formula & symmetry & system & method & remark & result \\
\hline
H2O + GeF(OH)(GeH3)2 → GeH4 + GeF(OH)2(GeH3) (in water) & - & undissociated solutes at 1 mol L⁻¹ in pure water, no explicit solvent molecules & LC-ωPBE-D3(BJ)/SMD//B3LYP-D4 & checked against only a few measurements & free energy of reaction ΔGr (T = 25 °C) -20.5 kJ/mol \\
first intermediate in the aqueous oxidation of the Si-Si bond of Si(SiH3)F2-SiH3 (a cluster model of silicon) by H2O2 & - & 1 further explicit water, etchant at 1 mol/L, multistep oxidation; at this point: adduct & B3LYP-D4/C-PCM & - & distance between the central Si and the leaving Si 2.350 Å; new-bond length d(Si–O) 1.845 Å; angle subtended at the central atom by the added group and the leaving group 116 degrees \\
P-4m2 GaAlAs2 doped with 1.4×10²¹ cm⁻³ C (6.25% of the As sites) & - & neutral dopants arranged periodically in an ordered alloy, fixed undoped r2SCAN cell, without spin-orbit interaction & TASK on r2SCAN geometries & not checked against measurements & calculated energy gap of the pure host crystal 1.993 eV \\
heavily doped InAs (F-43m) with 3.12% substitution of In by Hf ([Hf] = 5.6×10²⁰ cm⁻³) & - & periodically arranged neutral impurities, cell dimensions from r2SCAN+rVV10 for the undoped crystal, no spin-orbit interaction & LAK on r2SCAN geometries & not checked against measurements; dopant states pin the Fermi level, so the carrier count is an estimate & band center of the minority-spin Hf d impurity band in the conduction band relative to E_VBM 2.11 eV; E − EV at the bottom of the minority-spin Hf d conduction-band level 1.92 eV; E_top of the minority-spin Hf d conduction-band level − E_VBM 2.57 eV; occupancy of the minority-spin Hf d resonance in the conduction band 0.0 %; percentage of the minority-spin Hf d level in the conduction band residing on the Hf atom 42 % \\
amorphous mixed oxide of indium, gallium and zinc in the atomic proportions 1:4:1 & - & O atom (bonded to 1 In, 2 Ga and 1 Zn; 3.83 Å from the defect) at an O vacancy holding two H (charge +2; as one H on metal and a hydroxyl; the missing O was bonded to 1 In, 1 Ga and 1 Zn; nearest metals Ga at 2.1 Å, Zn at 2.2 Å, In at 2.7 Å, Ga at 2.8 Å and Zn at 3.1 Å) & r2SCAN & not checked against measurements; a learned potential made the glass; without the cell's charged background, about 0.2 eV higher per unit of positive charge; with the core hole its sign may differ & ΔEB(O 1s, initial state) with respect to the pristine-film O average 0.12 eV; O 1s binding energy shift in the initial-state approximation, relative to the same atom without the defect 0.01 eV \\
reaction IrO(EtCp)* → Ir(EtCp)* + O* on Ir(100) & - & - & r2SCAN+rVV10//rev-vdW-DF2 & the same calculation in rev-vdW-DF2 missed its lab check; an adsorbate's ring lies on the surface, and has nearly left its metal & Ea from the adsorbed reactant 0.53 eV \\
diamond (C) & - & Co_C center, charge -1, spin 1, about C3v symmetry, nucleus: Co with 4 C at 1.76 Å, part of the defect and with the most spin & PBEsol on HSE06 geometries & not checked against measurements & ⁵⁹Co nuclear quadrupole coupling constant 185 MHz \\
(2×1)-reconstructed Si0.5Ge0.5(100) surface with each dimer atom terminated by one hydrogen atom & - & etch step (*Si)Ge(OH)3 + H2O(g) + H2O(g) → *SiH + Ge(OH)4(g) + H2O(g) (H2O breaking the last Ge-Si back bond, with a second H2O as the proton's relay; once the site has reacted with 2 H2O), at the Ge atom initially coordinated to three O at 1.78, 1.79 and 1.80 Å and one Si at 2.40 Å, breaking the 2.40 Å bond, 1.22 nm² supercell & r2SCAN+rVV10 & its k-points omit Γ, so the gap may be too wide; may include the relief of strain in an etched pit; one random arrangement of the alloy & E_HOMO − E_vac of the slab (after the step, any gaseous product desorbed) -5.09 eV; E_LUMO − E_vac of the slab (after the step, any gaseous product desorbed) -3.26 eV \\
gaseous Ge(NH2)4 & - & name: tetraaminogermane & binary-encounter-Bethe (BEB) theory on G0W0 levels//ωB97X-D3(BJ) & not checked against measurements & electron kinetic energy at the ionisation cross-section peak (E_peak) 74 eV \\
added fluorine atom in amorphous Al60Ti40 & - & single cell, lowest-energy site, Ti neighbors at 2.05, 2.05, 2.11 and 2.14 Å, no ZPE & RPBE on rescaled r2SCAN geometries & not checked against measurements; a learned potential made the glass & incorporation energy per atom at the most stable site (F2 gas reference) -3.05 eV \\
rutile GeO2 & - & Co_Ge center, charge 0, spin 1/2, about D2h symmetry, nucleus: O with 2 Ge at 1.86 to 1.91 Å and 1 Co at 1.87 Å, 1.87 Å from the atom with the most spin, mean of 4 alike & r2SCAN on HSE06 geometries & in a test radical the isotropic part was over 25% off the all-electron value & ¹⁷O Fermi contact term -2.35 MHz; ¹⁷O anisotropic HFCC A_aniso (A∥ = A_iso + 2A_aniso) 5.20 MHz \\
cubic RuSi & Pm-3m & Li diffusion by exchange with a vacancy, occupying the Ru lattice site, associated with a missing Ru atom & r2SCAN & - & Bader charge of Li in the lowest-energy configuration 0.83 e; μ(Li) in the lowest-energy state 0 μB; ΔV_rel (ground state) -6.3 Å3; shortest Li-Si distance in the lowest-energy state 2.50 Å; shortest Li-Ru distance in the lowest-energy state 2.88 Å \\
an O vacancy with added H and NH2 near the interface of SiO2 on Si(001) (model 2) & - & 0.8 Å into the Si from interface 1 & TASK & one site in one model; one charge is only metastable; a lower structure may be missing; the same calculation in HSE06 missed its lab check & defect level (+2/0) above EV of silicon -0.16 eV; defect level (+1/0) above EV of silicon -0.44 eV \\
the reaction Rh(Me-amd)(CO)2* → Rh(CO)2* + Me-amd* on Rh(111) precovered with 5.7 NH per nm² & - & 1.57 nm² cell, Me-amd: N,N'-dimethylacetamidinate & rev-vdW-DF2 & this method missed its lab check on clean surfaces' barriers; the barrier may be too high, as the path starts above the reactants' lowest state; it binds differently on the clean surface & transition-state destabilization relative to the clean surface, both energies referenced to the gas (positive = less stable) 1.42 eV \\
the second intermediate in the aqueous cleavage of the Si-O bond of Si(OH)3-OH by acid hydrolysis with H3O⁺ & - & 6 further explicit waters, etchant at 1 mol/L, associative path; at this point: adduct & ωB97M-V/SMD//B3LYP-D4 & - & WBI(Si–O_leaving) 0.35; central Si atomic charge (IAO) 1.89 e; IAO partial charge of the leaving oxygen atom -0.69 e \\
bixbyite In2O3 & Ia-3 & interstitial Si, charge +4, no free-carrier scattering, 1e20 defects/cm³ & r2SCAN + T-matrix and Boltzmann transport & this method missed its lab check on dopants that give free carriers; the defect's scattering is probably a little low & drop in κ_lat at room temperature 37 %; defect-induced thermal resistivity at room temperature 43 m K/kW \\
zinc-blende ZnSe & - & Se_i center, lowest formation energy configuration for each q & DD-r2SCAN & not checked against measurements & minimum principal component of the elastic dipole tensor, charge state +1, Fermi level at the valence band maximum (positive for expansion) 10.7 eV; elastic dipole P_mid (intermediate eigenvalue, positive for outward expansion of the crystal), charge +1, EF = VBM 14.4 eV; largest principal value of the elastic dipole tensor in charge state +1 with the Fermi level at the VBM (positive for lattice expansion) 16.0 eV \\
adsorbate-free Ge(100) with buckled Ge-Ge dimers in a p(2×2) arrangement & - & reacted H2Se (split into HSe (on Ge) and H (on Ge)), at a coverage of 0.78/nm² & r2SCAN on r2SCAN+rVV10 geometries & other products may be lower & adsorbate-induced vacuum level shift relative to the adsorbate-free surface 0.19 eV \\
amorphous mixed oxide of indium, gallium and zinc in the atomic proportions 3:2:1 & - & 12 non-hydroxyl O atoms (those within 4 Å of the defect) at interstitial H (charge -1; as a hydroxyl; nearest metals In at 2.6 Å, Zn at 2.6 Å, In at 2.7 Å, Ga at 2.8 Å and Ga at 3.0 Å) & r2SCAN & not checked against measurements; a learned potential made the glass; it may ionize in a larger cell; metals trap two of the electrons, and in HSE06 such forms are almost never as stable as charge +1; without the cell's charged background, about 0.2 eV higher per unit of positive charge & mean O 1s binding energy shift in the initial-state approximation, relative to the same atoms without the defect -0.01 eV \\
lone Pt ad-atom on Hf(0001) & - & - & transition-state theory on RPBE with PBEsol's prefactor & the same calculation in r2SCAN+rVV10 missed its lab check on barriers; the slab's magnetism may be an artefact & hopping rate per path in the easiest direction at 25 °C 990000 s⁻¹; hopping rate per path in the easiest direction at 100 °C 1.8e+07 s⁻¹; hopping rate per path in the easiest direction at 250 °C 5.2e+08 s⁻¹; hopping rate per path in the easiest direction at 400 °C 3.3e+09 s⁻¹ \\
cubic Si & Fd-3m & interstitial vanadium atom at a pure-edge Lomer dislocation, Burgers vector 1/2⟨110⟩, line along ⟨110⟩, glide plane (001), core structure: 5/7 ring, one defect per 15.4 Å of line & r2SCAN & this method missed its lab check; may be much too strong, as the cell's other dislocations add to the shear; the clean core has a lower form, which was corrected for; the crystal between the cell's cores is strongly sheared & defect–dislocation binding energy at EF = EV + 0.21 eV, positive for attraction 0.35 eV; defect–dislocation binding energy at EF = EV + 0.54 eV, positive for attraction 0.56 eV \\
2H-AlN & - & Pt_Al center, charge state 0, 3 unpaired spins & r2SCAN + T-matrix & not checked against measurements; leaves out scattering by the defect's spin or reorientation & ν_res, lowest resonant scattering frequency of phonons, sharp or broad, from phase shifts 2.2 THz \\
initially clean Au(111) after adsorption of 10.3 O atoms per nm² & - & 0.87 nm² surface cell & r2SCAN+rVV10 & a rebuilt layer, which a real surface needn't reach; this method missed its lab check on level shifts & WF 5.93 eV; ΔWF vs. unmodified surface 0.66 eV \\
gaseous HfOBr2 & - & name: dibromooxohafnium & binary-encounter-Bethe (BEB) theory on G0W0 levels//ωB97X-D3(BJ) & not checked against measurements & electron-impact TICS at 100 eV 13.5 Å²; electron-impact TICS at 200 eV 10.5 Å²; electron-impact TICS at 500 eV 6.07 Å²; electron-impact TICS at 1000 eV 3.66 Å² \\
SiO2(101) surface in the α-cristobalite phase with a silanol number of 4.9 OH/nm² (single silanols) & - & etch step (*CH2)Si(CH3)3 + HF(g) → *CH3 + SiF(CH3)3(g) (HF breaking the last Si-C back bond), 1.63 nm² surface cell & r2SCAN+rVV10 & - & vibrational zero-point correction to ΔE‡ with respect to the pre-reaction adsorption complex -0.03 eV; ZPE(TS) − ZPE(separated reactants) 0.07 eV; ΔE_ZPE of adsorption into the pre-reaction state 0.1 eV; ΔZPE of reaction (isolated reactants to isolated products) 0.06 eV \\
fourth transition state in the aqueous cleavage of the Ge-O bond of Ge(OH)3-OGe(OH)3 (a cluster model of GeO2) by acid hydrolysis with H3O⁺ & - & 6 further explicit waters, etchant at 1 mol/L, associative path; at this point: Ge-O breaks & ωB97M-V/SMD//B3LYP-D4 & - & WBI(Ge–O_leaving) 0.17; central Ge atomic charge (IAO) 1.76 e; IAO partial charge of the leaving oxygen atom -0.82 e \\
monoclinic ZrO2 & - & Nb_Zr center, net spin moment: 1 μB for charge 0, 2 μB for charge -1 & HSE06 + one-dimensional multiphonon theory & such values missed their lab check badly, and real capture can be far faster & direct non-radiative multiphonon capture cross-section for electrons at room temperature, defect initially in charge state 0 5.4e-15 cm²; direct non-radiative multiphonon capture cross-section for electrons at 150 K, defect initially in charge state 0 8.1e-15 cm²; direct non-radiative multiphonon capture cross-section for electrons at 450 K, defect initially in charge state 0 4e-15 cm²; Cn (300 K, direct multiphonon capture, defect charge q = 0 before capture) 3.6e-08 cm³/s; local Arrhenius activation energy of the electron-capture cross-section σn at about 300 K, trap charge 0 before capture -0.02 eV \\
amorphous In-Ga-Zn oxide (In:Ga:Zn = 3:1:2) & - & O atom (bonded to 3 In and 1 Ga; to 2 In and 1 Ga without the defect; 2.80 Å from the defect) at an O vacancy (charge 0; the missing O was bonded to 4 In; nearest metals In at 2.0 Å, In at 2.1 Å, In at 2.2 Å, In at 2.6 Å and Ga at 3.5 Å) & HSE06 on r2SCAN geometries & such values missed their lab check; a learned potential made the glass; includes a lasting rearrangement of the glass & ¹⁷O quadrupolar coupling constant C_Q -3.19 MHz \\
step TaCl* → Ta* + Cl* on the Si-terminated TaSi2(10-12) surface with a Si precoverage of 15.7 nm⁻² & - & surface cell area 1.53 nm² & rev-vdW-DF2 & this method missed its lab check on clean surfaces' barriers; an adsorbed state may be short-lived; the layer has a lower arrangement that the search missed; the surface itself rearranges; the layer rearranges into a higher form than its reference, and a lower one may exist; the layer is metastable; only an estimate, as no saddle converged & Ea from the adsorbed reactant 0.93 eV \\
gaseous AsI2 & - & name: arsenic diiodide & binary-encounter-Bethe (BEB) theory on G0W0 levels//ωB97X-D3(BJ) & not checked against measurements & electron-impact TICS at 70 eV 15.2 Å²; electron-impact TICS at 100 eV 13.7 Å²; electron-impact TICS at 200 eV 9.76 Å²; electron-impact TICS at 500 eV 5.27 Å²; electron-impact TICS at 1000 eV 3.09 Å² \\
amorphous mixed oxide of indium, gallium and zinc in the atomic proportions 5:1:6 & - & O atom (bonded to 2 In and 2 Zn; to 2 In and 3 Zn without the defect; 2.90 Å from the defect) at an O vacancy (charge 0; the missing O was bonded to 1 In and 2 Zn; nearest metals In at 1.3 Å, Zn at 1.7 Å, Zn at 2.7 Å, Zn at 2.8 Å and Zn at 3.2 Å) & r2SCAN & such values missed their lab check; a learned potential made the glass; includes a lasting rearrangement of the glass & ¹⁷O quadrupolar coupling constant C_Q 2.64 MHz; electric field gradient asymmetry parameter 0.39 \\
gaseous ZnEt(vinyl) & - & name: ethyl(vinyl)zinc & G0W0@ωB97X-D3(BJ)//ωB97X-D3(BJ) & not checked against measurements & binding energy of the occupied level numbered 2 from the HOMO, degenerate sets counted once 9.9 eV; binding energy of the occupied level numbered 3 from the HOMO, degenerate sets counted once 11.0 eV; binding energy of the occupied level numbered 4 from the HOMO, degenerate sets counted once 12.3 eV; binding energy of the occupied level numbered 5 from the HOMO, degenerate sets counted once 12.7 eV; binding energy of the occupied level numbered 6 from the HOMO, degenerate sets counted once 13.6 eV; binding energy of the occupied level numbered 7 from the HOMO, degenerate sets counted once 14.3 eV \\